Calculated properties

Measurements on InSe (hexagonal layered) find a smallest direct gap of 1.4 eV. When InSe (Pnma) is calculated with HSE, the calculated least direct gap is 2.04 eV.

We ran HSE on Ba2GeP2N6 (C222_1, no. 20) and found that its calculated least direct gap is 4.60 eV.